Relaxed structures from a DFT study of the etch step (*GeH)(*Si)2Si(OH) + HF(g) → (*GeH)(*Si)2SiF + H2O(g) (HF replacing OH) on Si0.5Ge0.5(100), with OH on each dimer's Si and H on its Ge, on alternate sides of the row

They can include metastable forms, forms that only their symmetry keeps from distorting, and reference structures, such as a clean host or a free molecule. Many lattices were held, and may come from another functional. Learned potentials proposed many of the starting structures, and made any amorphous part.

A slab (1 F, 28 Ge, 25 H, 4 O and 28 Si atoms), relaxed in r2SCAN+rVV10 with the first 32 atoms held:
86
Lattice="11.0667 0 0 0 11.0667 0 0 0 25" pbc="T T F"
H 3.598 0.842 6.015
H 9.121 0.841 6.005
H 4.704 1.916 6.021
H 10.257 1.954 6.036
H 0.807 3.582 6.037
H 6.372 3.599 6.016
H 1.93 4.685 6.029
H 7.483 4.721 6.046
H 9.133 6.326 6.044
H 3.584 6.371 6
H 4.724 7.489 6.036
H 10.237 7.505 6.044
H 0.831 9.102 6.049
H 6.342 9.119 6.042
H 1.928 10.234 6.016
H 7.467 10.225 6.018
Ge 2.767 0 6.959
Ge 8.3 0 6.959
Si 0 2.767 6.959
Ge 5.533 2.767 6.959
Ge 2.767 5.533 6.959
Si 8.3 5.533 6.959
Si 0 8.3 6.959
Si 5.533 8.3 6.959
Si 1.383 1.383 8.343
Ge 6.917 1.383 8.343
Si 4.15 4.15 8.343
Ge 9.683 4.15 8.343
Si 1.383 6.917 8.343
Si 6.917 6.917 8.343
Ge 4.15 9.683 8.343
Ge 9.683 9.683 8.343
Si 2.719 2.809 9.674
Si 0.052 5.514 9.705
Ge 5.54 5.527 9.724
Ge 2.754 8.277 9.747
Si 8.255 8.303 9.688
Si 5.543 11.054 9.72
Ge 0.004 0.041 9.765
Ge 8.337 2.737 9.794
Ge 4.108 1.391 11
Ge 9.662 6.9 10.991
Si 1.357 4.12 11.134
Si 6.938 4.159 11.073
Si 1.404 9.704 11.073
Si 9.728 1.397 11.235
Ge 4.165 6.911 11.221
Ge 6.906 9.673 11.167
Ge 5.53 2.781 12.387
Si 8.283 5.539 12.37
Ge 11.05 8.327 12.379
Si 2.76 11.064 12.386
Ge 8.342 0.001 12.637
Si 0.04 2.759 12.595
Ge 2.728 5.476 12.609
Si 5.54 8.305 12.632
Si 6.978 6.842 13.834
Si 4.096 9.764 13.835
Si 1.455 1.305 13.864
Ge 6.834 1.433 13.947
Ge 9.626 4.214 13.87
Ge 1.295 6.967 13.929
Si 9.763 9.615 13.929
Ge 4.205 4.076 13.975
Si 5.016 0.421 15.126
Si 6.032 5.104 15.124
Si 10.525 6.03 15.135
Ge 8.792 7.773 15.123
Ge 2.286 8.855 15.124
Si 0.524 10.569 15.061
Ge 3.278 2.156 15.178
Ge 7.751 3.341 15.175
O 11.044 2.692 16.247
H 2.892 2.49 16.635
H 8.128 3.006 16.637
O 5.566 5.577 16.648
H 8.362 8.128 16.57
H 2.672 8.516 16.583
O 5.395 10.904 16.635
F 0.16 10.964 16.6
H 11.055 3.547 16.705
O 10.882 5.497 16.684
H 0.013 2.005 16.921
H 6.094 6.27 17.057
H 5.858 0.442 17.223
H 0.33 6.099 17.232

A slab (1 F, 28 Ge, 25 H, 4 O and 28 Si atoms), relaxed in r2SCAN+rVV10 with the first 32 atoms held:
86
Lattice="11.0667 0 0 0 11.0667 0 0 0 25" pbc="T T F"
H 3.598 0.842 6.015
H 9.121 0.841 6.005
H 4.704 1.916 6.021
H 10.257 1.954 6.036
H 0.807 3.582 6.037
H 6.372 3.599 6.016
H 1.93 4.685 6.029
H 7.483 4.721 6.046
H 9.133 6.326 6.044
H 3.584 6.371 6
H 4.724 7.489 6.036
H 10.237 7.505 6.044
H 0.831 9.102 6.049
H 6.342 9.119 6.042
H 1.928 10.234 6.016
H 7.467 10.225 6.018
Ge 2.767 0 6.959
Ge 8.3 0 6.959
Si 0 2.767 6.959
Ge 5.533 2.767 6.959
Ge 2.767 5.533 6.959
Si 8.3 5.533 6.959
Si 0 8.3 6.959
Si 5.533 8.3 6.959
Si 1.383 1.383 8.343
Ge 6.917 1.383 8.343
Si 4.15 4.15 8.343
Ge 9.683 4.15 8.343
Si 1.383 6.917 8.343
Si 6.917 6.917 8.343
Ge 4.15 9.683 8.343
Ge 9.683 9.683 8.343
Si 2.721 2.81 9.675
Si 0.053 5.514 9.703
Ge 5.539 5.529 9.726
Ge 2.757 8.275 9.748
Si 8.253 8.304 9.689
Si 5.543 11.052 9.719
Ge 0.005 0.041 9.765
Ge 8.335 2.74 9.793
Ge 4.111 1.391 10.999
Ge 9.66 6.897 10.988
Si 1.367 4.132 11.135
Si 6.936 4.16 11.074
Si 1.405 9.7 11.07
Si 9.724 1.396 11.231
Ge 4.168 6.913 11.228
Ge 6.898 9.669 11.17
Ge 5.532 2.779 12.389
Si 8.28 5.539 12.371
Ge 11.053 8.317 12.369
Si 2.775 11.05 12.382
Ge 8.333 0 12.629
Si 0.041 2.766 12.578
Ge 2.733 5.487 12.626
Si 5.533 8.307 12.649
Si 1.461 1.301 13.83
Si 6.981 6.84 13.846
Ge 6.841 1.438 13.945
Ge 9.635 4.224 13.865
Ge 1.292 6.981 13.942
Si 9.749 9.598 13.9
Si 4.094 9.773 13.866
Ge 4.213 4.074 13.984
Si 0.469 10.599 15.034
Si 6.048 5.093 15.14
Ge 8.8 7.766 15.13
Ge 2.253 8.891 15.139
Si 5.047 0.426 15.159
Ge 3.278 2.146 15.181
Ge 7.772 3.33 15.18
Si 10.536 6.023 15.151
H 2.821 2.488 16.621
H 8.184 2.993 16.631
H 8.371 8.139 16.57
H 2.617 8.564 16.608
O 10.944 11.056 16.562
H 9.363 0.059 16.742
O 5.565 5.55 16.659
O 10.888 5.476 16.677
O 5.475 11.029 16.682
F 8.401 0.064 16.756
H 6.422 11.062 16.878
H 0.417 0.6 17.075
H 0.38 6.038 17.223
H 6.169 6.107 17.16

A slab (1 F, 28 Ge, 25 H, 4 O and 28 Si atoms), relaxed in r2SCAN+rVV10 with the first 32 atoms held:
86
Lattice="11.0667 0 0 0 11.0667 0 0 0 25" pbc="T T F"
H 3.598 0.842 6.015
H 9.121 0.841 6.005
H 4.704 1.916 6.021
H 10.257 1.954 6.036
H 0.807 3.582 6.037
H 6.372 3.599 6.016
H 1.93 4.685 6.029
H 7.483 4.721 6.046
H 9.133 6.326 6.044
H 3.584 6.371 6
H 4.724 7.489 6.036
H 10.237 7.505 6.044
H 0.831 9.102 6.049
H 6.342 9.119 6.042
H 1.928 10.234 6.016
H 7.467 10.225 6.018
Ge 2.767 0 6.959
Ge 8.3 0 6.959
Si 0 2.767 6.959
Ge 5.533 2.767 6.959
Ge 2.767 5.533 6.959
Si 8.3 5.533 6.959
Si 0 8.3 6.959
Si 5.533 8.3 6.959
Si 1.383 1.383 8.343
Ge 6.917 1.383 8.343
Si 4.15 4.15 8.343
Ge 9.683 4.15 8.343
Si 1.383 6.917 8.343
Si 6.917 6.917 8.343
Ge 4.15 9.683 8.343
Ge 9.683 9.683 8.343
Si 2.72 2.81 9.674
Si 0.053 5.512 9.705
Ge 5.54 5.527 9.73
Ge 2.753 8.278 9.744
Si 8.257 8.301 9.687
Si 5.544 11.053 9.72
Ge 0.001 0.046 9.767
Ge 8.334 2.741 9.793
Ge 4.11 1.394 10.998
Ge 9.663 6.896 10.991
Si 1.364 4.125 11.137
Si 6.942 4.159 11.081
Si 1.398 9.701 11.068
Si 9.722 1.405 11.237
Ge 4.159 6.914 11.221
Ge 6.909 9.671 11.164
Ge 5.532 2.777 12.393
Si 8.292 5.534 12.382
Ge 11.053 8.317 12.374
Si 2.766 11.055 12.376
Ge 8.341 0.002 12.634
Si 0.035 2.772 12.595
Ge 2.723 5.488 12.617
Si 5.542 8.304 12.624
Si 1.451 1.296 13.843
Si 6.977 6.844 13.831
Si 4.1 9.761 13.828
Ge 9.649 4.24 13.905
Ge 1.282 6.967 13.942
Si 9.761 9.608 13.911
Ge 6.836 1.431 13.956
Ge 4.21 4.086 13.974
Si 0.521 10.554 15.043
Si 5.007 0.42 15.127
Si 6.043 5.104 15.134
Ge 8.77 7.793 15.122
Ge 2.293 8.853 15.104
Ge 3.27 2.163 15.163
Ge 7.763 3.336 15.18
Si 10.515 6.071 15.194
H 8.305 8.171 16.547
H 2.836 2.484 16.616
H 8.152 2.986 16.638
H 2.674 8.553 16.57
O 5.357 10.912 16.643
O 5.571 5.556 16.658
O 0.068 10.857 16.655
O 10.848 5.645 16.753
H 0.61 0.427 17.135
H 6.136 6.184 17.12
H 5.795 0.452 17.247
H 11.008 6.404 17.33
H 10.992 9.411 17.381
F 10.943 8.497 17.668

A slab (1 F, 28 Ge, 25 H, 4 O and 28 Si atoms), relaxed in r2SCAN+rVV10 with the first 32 atoms held:
86
Lattice="11.0667 0 0 0 11.0667 0 0 0 25" pbc="T T F"
H 3.598 0.842 6.015
H 9.121 0.841 6.005
H 4.704 1.916 6.021
H 10.257 1.954 6.036
H 0.807 3.582 6.037
H 6.372 3.599 6.016
H 1.93 4.685 6.029
H 7.483 4.721 6.046
H 9.133 6.326 6.044
H 3.584 6.371 6
H 4.724 7.489 6.036
H 10.237 7.505 6.044
H 0.831 9.102 6.049
H 6.342 9.119 6.042
H 1.928 10.234 6.016
H 7.467 10.225 6.018
Ge 2.767 0 6.959
Ge 8.3 0 6.959
Si 0 2.767 6.959
Ge 5.533 2.767 6.959
Ge 2.767 5.533 6.959
Si 8.3 5.533 6.959
Si 0 8.3 6.959
Si 5.533 8.3 6.959
Si 1.383 1.383 8.343
Ge 6.917 1.383 8.343
Si 4.15 4.15 8.343
Ge 9.683 4.15 8.343
Si 1.383 6.917 8.343
Si 6.917 6.917 8.343
Ge 4.15 9.683 8.343
Ge 9.683 9.683 8.343
Si 2.722 2.811 9.674
Si 0.051 5.517 9.703
Ge 5.541 5.523 9.728
Ge 2.756 8.275 9.745
Si 8.255 8.305 9.691
Si 5.547 11.052 9.718
Ge 11.064 0.044 9.766
Ge 8.331 2.74 9.794
Ge 4.121 1.397 10.995
Ge 9.662 6.901 10.994
Si 1.365 4.133 11.13
Si 6.933 4.153 11.085
Si 1.397 9.697 11.063
Si 9.711 1.394 11.236
Ge 4.17 6.915 11.221
Ge 6.909 9.677 11.173
Ge 5.541 2.763 12.413
Si 8.28 5.54 12.373
Ge 11.049 8.327 12.382
Si 2.771 11.054 12.354
Si 0.031 2.77 12.567
Ge 2.734 5.49 12.616
Si 5.546 8.304 12.636
Ge 8.332 0.002 12.66
Si 1.458 1.304 13.797
Si 6.987 6.845 13.849
Si 4.096 9.773 13.823
Ge 9.631 4.221 13.867
Ge 1.291 6.972 13.939
Si 9.76 9.608 13.932
Ge 6.838 1.426 14.003
Ge 4.213 4.089 13.979
Si 0.509 10.606 15.034
Si 6.052 5.098 15.141
Ge 8.802 7.771 15.141
Ge 2.27 8.886 15.11
Si 4.993 0.423 15.153
Ge 3.255 2.166 15.152
Ge 7.774 3.335 15.2
Si 10.533 6.022 15.153
O 0.027 0.013 16.588
F 8.525 0.125 16.552
H 2.785 2.481 16.596
H 8.37 8.127 16.584
H 2.661 8.584 16.583
H 9.468 0.131 16.672
H 8.189 3.029 16.654
O 10.884 5.471 16.68
O 5.57 5.558 16.663
O 5.355 11.021 16.698
H 0.555 0.704 17.004
H 4.918 10.227 17.019
H 6.246 5.947 17.227
H 0.354 6.045 17.235

A slab (1 F, 28 Ge, 25 H, 4 O and 28 Si atoms), relaxed in r2SCAN+rVV10 with the first 32 atoms held:
86
Lattice="11.0667 0 0 0 11.0667 0 0 0 25" pbc="T T F"
H 3.598 0.842 6.015
H 9.121 0.841 6.005
H 4.704 1.916 6.021
H 10.257 1.954 6.036
H 0.807 3.582 6.037
H 6.372 3.599 6.016
H 1.93 4.685 6.029
H 7.483 4.721 6.046
H 9.133 6.326 6.044
H 3.584 6.371 6
H 4.724 7.489 6.036
H 10.237 7.505 6.044
H 0.831 9.102 6.049
H 6.342 9.119 6.042
H 1.928 10.234 6.016
H 7.467 10.225 6.018
Ge 2.767 0 6.959
Ge 8.3 0 6.959
Si 0 2.767 6.959
Ge 5.533 2.767 6.959
Ge 2.767 5.533 6.959
Si 8.3 5.533 6.959
Si 0 8.3 6.959
Si 5.533 8.3 6.959
Si 1.383 1.383 8.343
Ge 6.917 1.383 8.343
Si 4.15 4.15 8.343
Ge 9.683 4.15 8.343
Si 1.383 6.917 8.343
Si 6.917 6.917 8.343
Ge 4.15 9.683 8.343
Ge 9.683 9.683 8.343
Si 2.72 2.81 9.674
Si 0.053 5.513 9.705
Ge 5.54 5.527 9.73
Ge 2.754 8.277 9.745
Si 8.257 8.301 9.687
Si 5.543 11.054 9.719
Ge 0.001 0.046 9.767
Ge 8.332 2.741 9.792
Ge 4.111 1.395 10.999
Ge 9.663 6.897 10.992
Si 1.364 4.126 11.137
Si 6.941 4.16 11.081
Si 1.399 9.701 11.068
Si 9.722 1.407 11.236
Ge 4.159 6.912 11.222
Ge 6.908 9.672 11.163
Ge 5.531 2.779 12.395
Si 8.292 5.534 12.382
Ge 11.055 8.317 12.374
Si 2.767 11.056 12.376
Ge 8.341 0.003 12.631
Si 0.036 2.772 12.595
Ge 2.722 5.487 12.621
Si 5.541 8.304 12.623
Si 1.453 1.297 13.842
Si 6.977 6.844 13.829
Si 4.1 9.762 13.828
Ge 9.65 4.241 13.906
Ge 1.282 6.968 13.944
Si 9.76 9.61 13.909
Ge 6.839 1.433 13.952
Ge 4.21 4.085 13.98
Si 0.518 10.558 15.042
Si 5.014 0.418 15.125
Si 6.044 5.106 15.135
Ge 8.77 7.795 15.117
Ge 2.291 8.857 15.107
Ge 3.273 2.159 15.166
Ge 7.765 3.335 15.181
Si 10.514 6.074 15.196
H 8.306 8.171 16.543
H 2.838 2.475 16.621
H 8.152 2.984 16.639
H 2.673 8.556 16.572
O 5.378 10.906 16.638
O 5.574 5.561 16.657
O 0.059 10.871 16.65
O 10.839 5.657 16.759
H 0.612 0.431 17.132
H 6.131 6.201 17.113
H 5.862 0.429 17.224
H 10.991 6.419 17.336
H 10.975 9.431 17.38
F 10.921 8.519 17.672

A slab (1 F, 28 Ge, 23 H, 3 O and 28 Si atoms), relaxed in r2SCAN+rVV10 with the first 32 atoms held:
83
Lattice="11.0667 0 0 0 11.0667 0 0 0 25" pbc="T T F"
H 3.598 0.842 6.015
H 9.121 0.841 6.006
H 4.704 1.916 6.021
H 10.257 1.954 6.036
H 0.807 3.582 6.037
H 6.372 3.599 6.017
H 1.93 4.685 6.029
H 7.483 4.721 6.046
H 9.133 6.326 6.044
H 3.584 6.371 6
H 4.724 7.488 6.036
H 10.237 7.505 6.044
H 0.831 9.102 6.049
H 6.342 9.119 6.042
H 1.928 10.234 6.017
H 7.467 10.225 6.018
Ge 2.767 0 6.959
Ge 8.3 0 6.959
Si 0 2.767 6.959
Ge 5.533 2.767 6.959
Ge 2.767 5.533 6.959
Si 8.3 5.533 6.959
Si 0 8.3 6.959
Si 5.533 8.3 6.959
Si 1.383 1.383 8.343
Ge 6.917 1.383 8.343
Si 4.15 4.15 8.343
Ge 9.683 4.15 8.343
Si 1.383 6.917 8.343
Si 6.917 6.917 8.343
Ge 4.15 9.683 8.343
Ge 9.683 9.683 8.343
Si 2.721 2.809 9.675
Si 0.052 5.515 9.706
Ge 5.54 5.528 9.728
Ge 2.755 8.277 9.747
Si 8.255 8.302 9.69
Si 5.545 11.051 9.72
Ge 0.001 0.043 9.767
Ge 8.334 2.739 9.793
Ge 4.112 1.39 10.998
Ge 9.663 6.901 10.996
Si 1.365 4.129 11.135
Si 6.938 4.159 11.077
Si 1.4 9.701 11.071
Si 9.719 1.398 11.235
Ge 4.166 6.915 11.225
Ge 6.904 9.67 11.171
Ge 5.531 2.778 12.391
Si 8.282 5.539 12.375
Ge 11.052 8.326 12.385
Si 2.768 11.054 12.378
Si 0.038 2.765 12.58
Ge 2.73 5.489 12.62
Si 5.54 8.305 12.643
Ge 8.336 11.065 12.641
Si 1.456 1.301 13.833
Si 6.984 6.842 13.848
Si 4.089 9.764 13.849
Ge 9.639 4.226 13.871
Ge 1.293 6.976 13.943
Si 9.761 9.615 13.93
Ge 6.829 1.431 13.956
Ge 4.212 4.082 13.976
Si 4.999 0.429 15.139
Si 6.045 5.097 15.138
Ge 8.8 7.772 15.131
Ge 2.27 8.873 15.138
Si 0.51 10.59 15.061
Ge 3.26 2.171 15.17
Ge 7.769 3.332 15.177
Si 10.536 6.027 15.16
H 2.822 2.508 16.612
H 8.176 2.984 16.629
H 8.363 8.137 16.573
H 2.653 8.544 16.599
F 0.137 11.027 16.573
O 5.565 5.545 16.661
O 10.872 5.486 16.689
O 5.362 10.918 16.65
H 6.15 6.138 17.144
H 5.759 0.47 17.27
H 0.332 6.06 17.255

A slab (1 F, 28 Ge, 23 H, 3 O and 28 Si atoms), relaxed in r2SCAN+rVV10 with the first 32 atoms held:
83
Lattice="11.0667 0 0 0 11.0667 0 0 0 25" pbc="T T F"
H 3.598 0.842 6.015
H 9.121 0.841 6.005
H 4.704 1.916 6.021
H 10.257 1.954 6.036
H 0.807 3.582 6.037
H 6.372 3.599 6.016
H 1.93 4.685 6.029
H 7.483 4.721 6.046
H 9.133 6.326 6.044
H 3.584 6.371 6
H 4.724 7.489 6.036
H 10.237 7.505 6.044
H 0.831 9.102 6.049
H 6.342 9.119 6.042
H 1.928 10.234 6.016
H 7.467 10.225 6.018
Ge 2.767 0 6.959
Ge 8.3 0 6.959
Si 0 2.767 6.959
Ge 5.533 2.767 6.959
Ge 2.767 5.533 6.959
Si 8.3 5.533 6.959
Si 0 8.3 6.959
Si 5.533 8.3 6.959
Si 1.383 1.383 8.343
Ge 6.917 1.383 8.343
Si 4.15 4.15 8.343
Ge 9.683 4.15 8.343
Si 1.383 6.917 8.343
Si 6.917 6.917 8.343
Ge 4.15 9.683 8.343
Ge 9.683 9.683 8.343
Si 2.721 2.81 9.674
Si 0.052 5.515 9.705
Ge 5.54 5.528 9.726
Ge 2.755 8.277 9.746
Si 8.255 8.302 9.689
Si 5.545 11.052 9.72
Ge 0.002 0.043 9.765
Ge 8.334 2.739 9.792
Ge 4.112 1.391 10.998
Ge 9.664 6.902 10.995
Si 1.365 4.129 11.134
Si 6.938 4.16 11.075
Si 1.401 9.701 11.069
Si 9.72 1.397 11.233
Ge 4.166 6.915 11.223
Ge 6.904 9.671 11.17
Ge 5.533 2.779 12.39
Si 8.283 5.539 12.372
Ge 11.052 8.327 12.384
Si 2.768 11.055 12.376
Si 0.038 2.764 12.579
Ge 2.731 5.488 12.617
Si 5.54 8.305 12.64
Ge 8.338 11.064 12.639
Si 1.455 1.3 13.833
Si 6.984 6.842 13.843
Si 4.089 9.763 13.845
Ge 9.636 4.223 13.869
Ge 1.293 6.973 13.94
Si 9.761 9.613 13.93
Ge 6.831 1.429 13.952
Ge 4.212 4.08 13.975
Si 5.001 0.428 15.134
Si 6.045 5.099 15.135
Ge 8.8 7.77 15.131
Ge 2.27 8.87 15.132
Si 0.51 10.588 15.061
Ge 3.261 2.169 15.168
Ge 7.767 3.33 15.175
Si 10.536 6.024 15.158
H 2.823 2.509 16.61
H 8.179 2.98 16.625
H 8.361 8.135 16.572
H 2.656 8.54 16.592
O 5.368 10.913 16.643
F 0.141 11.021 16.575
O 10.876 5.482 16.685
O 5.573 5.556 16.658
H 6.123 6.209 17.103
H 5.801 0.454 17.251
H 0.328 6.059 17.253
